{"compound": "(311) Ta₂MgO₆ surface", "space_group": "No. 60", "method": "r2SCAN meta-GGA", "surface energy [J/m²]": 1.23}
{"compound": "(011̄) Mo₁₅CrY₁₆O₄₈ surface", "space_group": "No. 2", "method": "r²SCAN+U", "surface energy [J/m²]": 1.68}
{"compound": "(101̄0) Ni₁₂Y₂As₇ surface", "space_group": "No. 174", "system": "without spin polarization", "method": "r2SCAN meta-GGA", "surface energy [J/m²]": 1.06}
{"compound": "(100) Cs₂GeTe₄ surface", "space_group": "No. 62", "method": "r²SCAN+rVV10", "surface energy [J/m²]": 0.28}